Simulation summary

orthorhombic ordered CoI0.5Br2.5 [Fdd2, orthorhombic] | G0W0 with spin-orbit coupling | calculated band gap 1.7 eV
monoclinic In3Li3Ni2O8 [C2, monoclinic] | r²SCAN+U | calculated band gap 2.4 eV
Na2ZrSe3 [C2/m] | HSE06 | calculated band gap 2.1 eV
Cs3Rb4Na2As3 [P-3m1] | r²SCAN+rVV10 | calculated band gap 1.3 eV
cubic AgCsS [P2_13, cubic] | HSE06 | calculated band gap 2.1 eV
trigonal Br6Na2Te [P-31m, trigonal] | HSEsol | calculated band gap 3.3 eV
PbCdI2Br2 [C2/m] | HSE06 | calculated band gap 3.4 eV
tetragonal BBa2H3N2 [I4mm, tetragonal] | r²SCAN | calculated band gap 3.5 eV